Computed values

Task: estimate the PBEsol result for trigonal Hf₃B₂N [#164] (uniaxial strain ε = -1.2% along [0001]).
Answer: average DOS within approximately ±0.2 eV of the Fermi level 0.241 states/eV per atom, ΔE vs. the undeformed cell 1.639 meV per atom and stress along the uniaxial loading direction (positive for tension) -3.356 GPa

Task: estimate the HSE06 result for tetragonal PdCaSi₂Ge [#107].
Answer: average DOS within approximately ±0.2 eV of the Fermi level 0.257 states/eV per atom

Task: estimate the v2-sregTM result for tetragonal Co₂IrSc [#123] (constrained to the ScIrRh₂ lattice).
Answer: average DOS within approximately ±0.2 eV of the Fermi level 0.865 states/eV per atom, average vF 3.131 10⁵ m/s, spin polarisation in the vicinity of the Fermi level -55.64 % and highest spin moment of any atom 1.712 μ_B

Q: What does PBEsol give for tetragonal Ag₅MgBaP₂ [#123] (remark: doubtful)?
A: The average DOS within approximately ±0.2 eV of the Fermi level is 0.288 states/eV per atom.

Q: What does TPSS give for V2InO6 [C2/m]?
A: The average DOS within approximately ±0.2 eV of the Fermi level is 0.277 states/eV per atom, the spin polarisation in the vicinity of the Fermi level is 99.73 % and the highest spin moment of any atom is 0.509 μ_B.

Task: estimate the TPSS result for Pb2TiRuO6 [P4/mmm].
Answer: average DOS within approximately ±0.2 eV of the Fermi level 0.284 states/eV per atom, spin polarisation in the vicinity of the Fermi level 7.98 % and highest spin moment of any atom 1.059 μ_B

Q: What does rev-vdW-DF2 give for rhombohedral InAuSe₂ [#166]?
A: The average DOS within approximately ±0.2 eV of the Fermi level is 0.140 states/eV per atom.

Task: estimate the r²SCAN result for tetragonal PdRh [#141].
Answer: average DOS within approximately ±0.2 eV of the Fermi level 1.659 states/eV per atom and average vF 3.062 10⁵ m/s

Task: estimate the r²SCAN result for tetragonal Fe₂Lu₂O₃Se₂ [#139].
Answer: average DOS within approximately ±0.2 eV of the Fermi level 0.236 states/eV per atom, spin polarisation in the vicinity of the Fermi level -99.25 % and highest spin moment of any atom 3.225 μ_B

Task: estimate the r²SCAN result for trigonal Al₃CuAg₂ [#156] (remark: doubtful).
Answer: average DOS within approximately ±0.2 eV of the Fermi level 0.231 states/eV per atom

Task: estimate the PBEsol result for Sc4CoCu3 [P4/mmm].
Answer: average DOS within approximately ±0.2 eV of the Fermi level 0.744 states/eV per atom, spin polarisation in the vicinity of the Fermi level -0.41 %, isotropic shear modulus μ (Hill approximation) 44.67 GPa, VRH Young's modulus 117.2 GPa, C11 155.0 GPa and C12 75.94 GPa

Task: estimate the PBEsol result for rhombohedral AlNb₂CrC₃ [#160] (constrained to the TiNb₂AlC₃ lattice).
Answer: average DOS within approximately ±0.2 eV of the Fermi level 0.374 states/eV per atom, spin polarisation in the vicinity of the Fermi level -2.12 % and highest spin moment of any atom 1.120 μ_B

Q: What does PBEsol give for monoclinic In₄Al₂Ba₃ [#12]?
A: The average DOS within approximately ±0.2 eV of the Fermi level is 0.518 states/eV per atom.

Q: What does LDA give for cubic SnIr₇ [#225] (remark: doubtful: the average over energy may be far from the value at the Fermi level itself, and can even change the other way)?
A: The average DOS within approximately ±0.2 eV of the Fermi level is 0.845 states/eV per atom.

Task: estimate the r²SCAN result for Pd2NiSi4 [C2/m] (-1.6% uniaxial strain along [100]).
Answer: average DOS within approximately ±0.2 eV of the Fermi level 0.324 states/eV per atom, ΔE vs. the undeformed cell 1.157 meV per atom and stress along the uniaxial loading direction (positive for tension) -1.646 GPa

Q: What does r²SCAN give for Hf4Ru3Co [Pmmm] (+1% biaxial strain in the (001) plane, other dimensions held)?
A: The average DOS within approximately ±0.2 eV of the Fermi level is 0.369 states/eV per atom, the spin polarisation in the vicinity of the Fermi level is 45.82 % and the highest spin moment of any atom is 1.574 μ_B.

Q: What does HSE06 give for Al3P2As [Immm]?
A: The average DOS within approximately ±0.2 eV of the Fermi level is 0.233 states/eV per atom.

Q: What does HSE06 give for AgCu2Bi4 [R-3m] (at 1.5 GPa)?
A: The average DOS within approximately ±0.2 eV of the Fermi level is 0.381 states/eV per atom.

Q: What does LDA give for YGe2 [I41/amd] (-1% biaxial strain in the (001) plane)?
A: The average DOS within approximately ±0.2 eV of the Fermi level is 0.330 states/eV per atom, the ΔE vs. the undeformed cell is 2.211 meV per atom and the mean biaxial stress (tension positive) is -1.783 GPa.

Q: What does r2SCAN+SOC give for cubic Ir₃Cr [#221]?
A: The average DOS within approximately ±0.2 eV of the Fermi level is 0.691 states/eV per atom, the highest spin moment of any atom is 2.497 μ_B and the max. abs. orbital moment on a single atom is 0.093 μ_B.

Q: What does MS2 give for rhombohedral GaRhCr₃V₃ [#146]?
A: The average DOS within approximately ±0.2 eV of the Fermi level is 1.354 states/eV per atom.

Q: What does HSE06 give for L12 Pt3Sn [Pm-3m] (-2% uniaxial strain along [111])?
A: The average DOS within approximately ±0.2 eV of the Fermi level is 0.218 states/eV per atom, the average vF is 3.834 10⁵ m/s, the ΔE vs. the undeformed cell is 5.033 meV per atom and the stress along the uniaxial loading direction (positive for tension) is -4.964 GPa.

Task: estimate the PBEsol result for hexagonal CdCo [#191] (parallel spin configuration).
Answer: average DOS within approximately ±0.2 eV of the Fermi level 0.792 states/eV per atom, spin polarisation in the vicinity of the Fermi level -54.53 % and highest spin moment of any atom 1.385 μ_B

Q: What does LDA give for rhombohedral ZnAu₂IrSc₄ [#166]?
A: The average DOS within approximately ±0.2 eV of the Fermi level is 0.736 states/eV per atom.

Q: What does LDA+SOC give for Ga2AlN2As [P3m1] (on the lattice of Ga2AlN2P)?
A: The average DOS within approximately ±0.2 eV of the Fermi level is 0.152 states/eV per atom.

Q: What does r²SCAN give for hexagonal VNb₂Ta₂N₅ [#187] (-3% biaxial strain parallel to (0001))?
A: The average DOS within approximately ±0.2 eV of the Fermi level is 0.045 states/eV per atom, the ΔE vs. the undeformed cell is 49.86 meV per atom and the mean biaxial stress (tension positive) is -26.52 GPa.

Task: estimate the MS-B86bl result for tetragonal Al₃Co₃NbTa [#99] (+2% biaxial strain parallel to (001)).
Answer: average DOS within approximately ±0.2 eV of the Fermi level 0.922 states/eV per atom, ΔE vs. the undeformed cell 4.561 meV per atom and mean biaxial stress (tension positive) 0.765 GPa

Task: estimate the SG4 result for hexagonal RhCu₃ [#194].
Answer: average DOS within approximately ±0.2 eV of the Fermi level 0.850 states/eV per atom

Task: estimate the r²SCAN result for orthorhombic Al₂Ga₃Zr₃ [#47].
Answer: average DOS within approximately ±0.2 eV of the Fermi level 0.456 states/eV per atom

Task: estimate the HSE06 result for alpha′-InAg₃ [#221] (uniaxial strain ε = +1.2% along [111]).
Answer: average DOS within approximately ±0.2 eV of the Fermi level 0.250 states/eV per atom and average vF 14.56 10⁵ m/s

Task: estimate the HSE06 result for rhombohedral ordered In₀.₈Al₀.₂P₀.₂Sb₀.₈ [#160].
Answer: average DOS within approximately ±0.2 eV of the Fermi level 0.021 states/eV per atom

Q: What does TM give for orthorhombic Cu₃Cr [#59] (remark: not the ground state)?
A: The average DOS within approximately ±0.2 eV of the Fermi level is 0.671 states/eV per atom, the spin polarisation in the vicinity of the Fermi level is 25.25 % and the highest spin moment of any atom is 3.146 μ_B.